{"formula": "single N atom inserted into amorphous Al60Ti40", "case": "average over simulation cells, lowest-energy site half occupied, in equilibrium with N2 treated as an ideal gas", "xc": "PBEsol on rescaled r2SCAN geometries", "remark": "not checked against measurements; a learned potential made the glass", "log₁₀(P_gas/1 bar) at T = 25 °C": -96.9, "log₁₀(P_gas/1 bar) at T = 100 °C": -75.6, "log₁₀(P_gas/1 bar) at T = 400 °C": -38.1}
{"formula": "amorphous Ga-Zn-O with Ga:Zn = 1:5", "case": "O atom (bonded to 4 Zn at 1.93 to 2.15 Å) (the higher in coupling of 2 such), quenched sample no. 5, free of defects", "xc": "LAK on r2SCAN geometries", "remark": "such values missed their lab check; a learned potential made the glass", "¹⁷O QCC (C_Q) [MHz]": -2.75}
{"formula": "hydroxylated (101) surface of α-cristobalite SiO2, 4.9 OH nm⁻², all single silanols", "case": "reaction O-TaCl4* + AlHMe2 → O-TaHCl3* + AlMe2Cl (ligand swap with a co-reactant; following O-H* + TaCl5 → O-TaCl4* + HCl; the grafted Ta is bonded to one O and one OH of the surface), in-plane supercell area 1.63 nm²", "xc": "transition-state theory on HSE06-D3(BJ)//r2SCAN+rVV10", "remark": "not checked against measurements; the products lie above the transition state; the saddle may be that of another motion; this method's largest rise lies between other states", "base-10 logarithm of the rate constant (s⁻¹) at 100 °C, with the adsorbed state as the initial state": 6.3, "base-10 logarithm of the rate constant (s⁻¹) at 200 °C, with the adsorbed state as the initial state": 7.7, "base-10 logarithm of the rate constant (s⁻¹) at 300 °C, with the adsorbed state as the initial state": 8.6, "base-10 logarithm of the rate constant (s⁻¹) at 400 °C, with the adsorbed state as the initial state": 9.2}
{"formula": "wurtzite GaN", "sg": "P63mc", "case": "Rh on Ga's site, charge -1, spin 3/2, about C3v symmetry, nucleus: Ga with 4 N at 1.90 to 1.97 Å, 3.19 Å from the atom with the most spin, mean of 3 alike", "xc": "DD-PBE0 on HSE06 geometries", "remark": "the isotropic part lacks core polarization", "⁶⁹Ga isotropic hyperfine coupling [MHz]": 4.34, "anisotropic part (A∥ − a_iso)/2 of the ⁶⁹Ga hyperfine interaction [MHz]": -0.71}
{"formula": "pristine monoclinic HfO2(-111)", "case": "Cl atom (in Cl3Ti; bonded to Ti, and to Hf of the surface) of the adsorbed product of the step TiCl3* → TiCl2* + Cl* (earlier: TiCl4 dissociates at its bond to Cl), θ = 0.76 nm⁻²", "xc": "r2SCAN ΔSCF on r2SCAN+rVV10 geometries", "remark": "its lab check passed, but had no case like this; the product may have lower forms", "E_B(Cl 2p3/2) (adsorbate-free surface E_vac = 0, calibrated to one experimental line) [eV]": 204.59}
{"formula": "NH2/NH-terminated β-Si3N4(10-10) (4.5 NH2/nm², 4.5 NH/nm²)", "case": "etch step (*N)SiF3 + HF(g) → *NH + SiF4(g) (HF breaking the last Si-N back bond; once the site has reacted with 2 HF; the site also has a dative bond to *NH2), A_cell = 1.32 nm²", "xc": "RPBE//r2SCAN+rVV10", "remark": "not checked against measurements", "E_ads = E(surface + reactant) − E(surface) − E(reactant) [eV]": -0.48, "energy of reaction for infinitely separated reactants and products [eV]": -1.07, "reaction energy from separated reactants to adsorbed products [eV]": -1.14, "energy required to desorb the volatile reaction product [eV]": 0.07}
{"formula": "reaction SiH3CH3* → CH3* + SiH3* on Si-terminated tetragonal MoSi2(112) precovered with 6.5 Br per nm²", "case": "slab cell with a surface area of 1.24 nm²", "xc": "harmonic transition-state theory on RPBE//rev-vdW-DF2", "remark": "the surface itself rearranges; the layer rearranges into a higher form than its reference, and a lower one may exist; the layer has a lower arrangement that the search missed", "log10 of the reverse rate constant in s⁻¹ at 300 °C, per site at unit coverages": -11.1}
{"formula": "selenium-doped 2H-MoTe2 (P63/mmc) at a doping level of 5.4×10²⁰ atoms/cm³ (2.08% Te-site substitution)", "case": "layered bulk, periodic dopants (q = 0), undoped r2SCAN+rVV10 cell, w/o SOC", "xc": "HSE06 on r2SCAN+rVV10 geometries", "remark": "not checked against measurements", "E_c(K) − E_CBM in the undoped host [eV]": 0.176, "doping-induced change in the K conduction-valley energy relative to the CBM [eV]": -0.022, "depth of the valence valley at K below the valence band edge in the undoped host [eV]": 0.052, "Δ depth of the K valence valley below the valence band edge, doped vs. undoped [eV]": 0.012}
{"formula": "bare Rh(111)", "case": "band of the symmetric Rh-O stretch of O bonded to C and three Rh (mixed with the skeletal bend at Rh bonded to O and 9 Rh; one mode per cell) at the reacting site before the step OMe* + H* → MeOH (earlier: MeOH dissociates at a bond to H), 1.0 nm² cell", "xc": "PBEsol", "avg. bond length (stretching bonds) [Å]": 2.125}
{"formula": "a rearranged form of bare monoclinic ZrO2(001), after replacing 0.9 O per nm² by 2 F each", "case": "1.07 nm² cell", "xc": "r2SCAN+rVV10", "remark": "a rebuilt layer, which a real surface needn't reach", "vacuum level shift relative to the unmodified surface, referenced to the electrostatic potential deep in the slab [eV]": -0.08}
{"formula": "In on Al's site near the interface of amorphous Al2O3 on amorphous InGaZnO4", "case": "0.2 Å into the amorphous InGaZnO4 from interface 1, at a site bonded to 5 O", "xc": "r2SCAN", "remark": "one site in one model; a metastable level in HSE06; involves a charge at which the stack's own anions bond to each other; the same calculation in HSE06 missed its lab check", "Fermi level above the amorphous InGaZnO4 VBM at which charge states +2 and +1 have equal formation energy [eV]": 0.44}
{"formula": "atomic H on Si-terminated Mo3Si(110) with 17.7 Si per nm² preadsorbed", "case": "slab cell with a surface area of 1.35 nm²", "xc": "r2SCAN+rVV10//rev-vdW-DF2", "remark": "the same calculation in rev-vdW-DF2 missed its lab check on clean surfaces; the surface itself rearranges; the layer rearranges into a lower form than its reference; the search may have missed a lower arrangement of the layer", "ΔE_f (vs. H2(g)) [eV]": -0.50, "ΔΔE_ads vs. clean surface (positive = weaker binding) [eV]": -0.35}
{"formula": "Si diffusion along the coincidence interface of Rh(111) with bcc Ta(110)", "case": "coincidence lattice with 6:5 surface cells, θ = 19.5°, ε(Ta) = -0.4%, -2.4%", "xc": "RPBE", "remark": "the same calculation in r2SCAN missed its lab check; an idealized interface; metastable, as the host can rebuild around the defect", "ΔE for moving the solute from its most stable bulk Rh site to the segregation site (negative = downhill) [eV]": -0.09}
{"formula": "wurtzite AlN", "sg": "P63mc", "case": "Ge on Al's site next to Sc on Al's site, charge 0, spin 1/2, about C1 symmetry, nucleus: N with 2 Al at 1.84 to 1.86 Å, 1 Ge at 1.89 Å and 1 Sc at 2.08 Å, 1.89 Å from the atom with the most spin", "xc": "DD-PBE0 on HSE06 geometries", "remark": "this charge is never the stable one; the sign means little, as η is near 1", "C_Q(¹⁴N) [MHz]": 1.92}
{"formula": "interstitial O near the interface of amorphous HfO2 on amorphous InGa3Zn2O8", "case": "4.1 Å into the amorphous HfO2 from interface 2, bonded to 2 Hf + 1 O at charge 0, bonded to 5 Hf at charge -2, Fermi level at the VBM of amorphous InGa3Zn2O8, against O2 molecules", "xc": "HSE06", "remark": "one site in one model; its depth differs with its charge; not checked against measurements", "E_f (q = -1) [eV]": 3.43}
{"formula": "amorphous In-Ga-O with In:Ga = 3:1", "case": "O atom (bonded to 3 In and 1 Ga; 3.00 Å from the defect) at an O vacancy with one H 3.6 Å away (charge -1; as H on metal; the missing O was bonded to 3 In and 1 Ga; the metals nearest to the vacant site are Ga at 1.3 Å, In at 1.7 Å, In at 2.6 Å, In at 2.6 Å and In at 3.7 Å)", "xc": "r2SCAN", "remark": "not checked against measurements; a learned potential made the glass; metals trap two of the electrons, and in HSE06 such forms are almost never as stable as charge +1; without the cell's charged background, about 0.2 eV higher per unit of positive charge; with the core hole its sign may differ", "initial-state O 1s core-level shift (CLS) from the mean O binding energy in the defect-free film [eV]": 0.58, "O 1s binding energy shift without final-state effects, relative to the same atom in the absence of the defect [eV]": 0.06}
{"formula": "amorphous In-Ga oxide (In:Ga = 1:5)", "case": "O atom (neighbours Ga at 1.89 Å (which has 4 O), Ga at 1.92 Å (4 O), Ga at 1.96 Å (4 O); H at 2.20 Å; 1.86 Å from the defect) at an O vacancy holding one H (charge +1; as H on metal; the missing O was bonded to 3 Ga; nearest metals Ga at 1.8 Å, Ga at 1.9 Å, Ga at 2.2 Å, Ga at 3.6 Å and Ga at 3.8 Å)", "xc": "r2SCAN", "remark": "not checked against measurements; a learned potential made the glass; without the cell's charged background, about 0.2 eV higher per unit of positive charge; with the core hole its sign may differ", "initial-state O 1s core-level shift (CLS) from the mean O binding energy in the defect-free film [eV]": 0.41, "O 1s binding energy shift without final-state effects, relative to the same atom in the absence of the defect [eV]": 1.06}
{"formula": "amorphous In-Zn-O with In:Zn = 1:5", "case": "O atom (neighbours Zn at 2.02 Å (which has 3 O), Zn at 2.05 Å (4 O), Zn at 2.08 Å (4 O), Zn at 2.11 Å (4 O), Zn at 2.17 Å (4 O); 2.75 Å from the defect) at an O vacancy (charge 0; the missing O was bonded to 4 Zn; nearest metals Zn at 1.7 Å, Zn at 1.8 Å, Zn at 1.9 Å, Zn at 2.1 Å and Zn at 3.2 Å)", "xc": "r2SCAN with a full core hole", "remark": "such values missed their lab check; a learned potential made the glass; it may ionize in a larger cell", "oxygen K-edge absorption threshold shift ΔE relative to the same atom in the absence of the defect [eV]": -0.33, "change in oxygen K-edge X-ray absorption centroid energy from that of the same atom without the defect [eV]": -0.06}
{"formula": "hydroxylated α-Al2O3(0001), with 15.3 bridging OH per nm²", "case": "band of the O-H stretch of weakly hydrogen-bonded OH bonded to two Al (one mode per cell) at the reacting site after the step O-H* + MoOCl4 → O-MoOCl3* + HCl, 1.4 nm² cell", "xc": "PBEsol", "remark": "not checked against measurements; the product may have lower forms", "per-cell infrared absorption intensity for light polarized normal to the surface [km/mol]": 82}
{"formula": "amorphous InGaZnO4 with no adsorbates or capping groups", "case": "etch step NF3(g) → F (on 2 Zn) + NF2 (on 1 O) (NF3 breaking its N-F bond), A_cell = 1.16 nm²", "xc": "rev-vdW-DF2//r2SCAN+rVV10", "remark": "not checked against measurements; one patch of a glass that a learned potential made", "energy barrier from the adsorbed reactants to the transition state [eV]": 0.17, "E(TS) − E(separated reactants) [eV]": -0.16, "reverse activation energy [eV]": 1.58, "overall energy barrier (largest rise from any state to a later one) [eV]": 0.17}
{"formula": "clean Cu(111) surface", "case": "surface Cu atom (bonded to 9 Cu, and to N of the adsorbate; 0.2 Å above the adsorbate-free surface's top heavy atom; one of 3 alike) beside reacted Sn(NMe2)4 (split into C6H18N3Sn (on Cu) and C2H6N (on Cu)), θ = 0.67 nm⁻²", "xc": "r2SCAN ΔSCF on r2SCAN+rVV10 geometries", "remark": "its lab check passed, but had no case like this; other products may be lower", "Cu 2p3/2 binding energy (referenced to the Fermi level, calibrated to one measured line) [eV]": 932.46, "Cu 2p3/2 chemical shift referenced to the substrate's own Cu 2p3/2 line [eV]": -0.34, "Cu 2p3/2 initial-state shift vs. the substrate line [eV]": -0.22, "final-state term of ΔE_B(Cu 2p3/2) relative to the substrate peak [eV]": -0.12}
{"formula": "Rh(CO) adsorbed on Si-terminated MnP-type RhSi(011) (axes b < a < c) precovered with 15.2 Si per nm²", "case": "1.58 nm² cell", "xc": "r2SCAN+rVV10//rev-vdW-DF2", "remark": "the same calculation in rev-vdW-DF2 missed its lab check on clean surfaces", "formation energy (reference phases: Rh(s), CH4(g), H2O(g), H2(g)) [eV]": 0.39, "ΔΔE_ads vs. clean surface (positive = weaker binding) [eV]": -1.15}
{"formula": "O vacancy with extra NH, near the a-La2O3/a-SiO2 interface", "case": "distance from interface 1 into the amorphous La2O3: 1.8 Å", "xc": "HSE06", "remark": "one site in one model; a metastable level; the glass itself may hold the carrier; this method missed its lab check", "Fermi level above the amorphous La2O3 VBM at which charge states 0 and -1 have equal formation energy [eV]": 4.35}
{"formula": "α-Ga2O3", "sg": "R-3c", "case": "Cl on O's site, charge +1, no free-carrier scattering, 1e20 defects/cm³, averaged over directions", "xc": "r2SCAN + T-matrix and Boltzmann transport", "remark": "this method missed its lab check on dopants that give free carriers; the defect's scattering is probably a little low", "lattice thermal conductivity at 300 K with defect scattering from force-constant changes only [W m-1 K-1]": 14.9}
{"formula": "clean Ru(0001) surface", "case": "band of the symmetric C-H stretch of CH3 bonded to N (4 modes per cell) at the reacting site after the step Ti(NMe2)4 → Ti(NMe2)3* + NMe2*, 1.0 nm² per periodic cell", "xc": "rev-vdW-DF2", "remark": "such values missed their lab check in r2SCAN+rVV10; the product may have lower forms", "harmonic vibrational frequency (intensity-weighted average) [cm^-1]": 2833}
{"formula": "gaseous Pt(acac)", "case": "name: (acetylacetonato)platinum", "xc": "binary-encounter-Bethe (BEB) theory on G0W0 levels//ωB97X-D3(BJ)", "remark": "not checked against measurements", "total electron impact ionisation cross-section at 8 eV [Å²]": 0.0332, "total electron impact ionisation cross-section at 10 eV [Å²]": 1.04, "total electron impact ionisation cross-section at 12 eV [Å²]": 2.54, "total electron impact ionisation cross-section at 15 eV [Å²]": 5.15, "total electron impact ionisation cross-section at 20 eV [Å²]": 10.2, "total electron impact ionisation cross-section at 30 eV [Å²]": 17.3}
{"formula": "cyclo[CH(SiCl3)CHCHCHCH] adsorbed on Si-terminated HfSi(210) (axes b < c < a)", "xc": "rev-vdW-DF2", "remark": "this method missed its lab check", "adsorption energy (negative values indicate binding) [eV]": -1.16, "ΔE_f [HCl(g)/SiH4(g)/CH4(g)/H2(g) reference] [eV]": 2.28}
{"formula": "bare hexagonal La2O3(0001)", "case": "F atom (in F4S; bonded to S, and to La of the surface; F-S 1.58 Å, F-surface La 3.00 Å) of reacted SF6 (split into F4S (on La) and 2 × F (on La)), coverage 0.83 per nm²", "xc": "r2SCAN on r2SCAN+rVV10 geometries", "remark": "other products may be lower; a little less sure, as it converged slowly", "Bader charge on F in the core-hole state, including the charge of the hole [e]": 0.03, "Bader electron gain ΔN of the adsorbate in response to core ionization (overestimates the transferred charge)": 0.15}
{"formula": "Si-H bond cleavage in SiH2(CH3)-H, a cluster model of H-rich SiC or SiCO, by aqueous OH⁻", "case": "explicit solvation by 3 further H2O, 1 mol dm⁻³ etchant, by an associative mechanism", "xc": "LC-ωPBE-D3(BJ)/SMD//B3LYP-D4", "remark": "this method missed its lab check; the change with temperature is unreliable", "log10 of the pseudo-first-order Eyring rate constant per bond in s⁻¹ at 80 °C and 1 mol/L etchant": 1.0}
{"formula": "amorphous Ga-Zn oxide (Ga:Zn = 1:1)", "case": "17 O atoms (those within 4 Å of the defect) at an O vacancy with one H 2.2 Å away (charge -1; as H on metal; the missing O was bonded to 1 Ga and 3 Zn; the metals nearest to the vacant site are Zn at 1.5 Å, Zn at 1.9 Å, Zn at 2.1 Å, Ga at 2.3 Å and Ga at 3.4 Å)", "xc": "r2SCAN", "remark": "not checked against measurements; a learned potential made the glass; the structure isn't a minimum in HSE06; metals trap two of the electrons; without the cell's charged background, about 0.2 eV higher per unit of positive charge", "mean initial-state ΔE_B(O 1s) relative to the same atoms with no defect [eV]": -0.07}
{"formula": "H3PO4-induced Si–O scission of SiF3-OSi(NH2)3 (SiON cluster model) in water", "case": "explicit solvation by 3 further H2O, 1 mol dm⁻³ etchant, by an associative mechanism", "xc": "ωB97M-V/C-PCM//B3LYP-D4", "remark": "this method missed its lab check", "ΔG‡(25 °C, largest rise from reactants or any earlier minimum) [kJ/mol]": 26.3, "log10 of the pseudo-first-order Eyring rate constant per bond in s⁻¹ at 25 °C and 1 mol/L etchant": 8.2}
{"formula": "GaAlAs2:Se (P-4m2, [Se] = 6.8×10²⁰ cm⁻³, 3.12% of As sites)", "case": "neutral dopants arranged periodically in an ordered alloy, fixed undoped r2SCAN cell, without spin-orbit interaction", "xc": "HSE06 on r2SCAN geometries", "remark": "not checked against measurements", "number of free electrons per dopant atom": 1, "calculated band gap E_g of the undoped host [eV]": 1.825}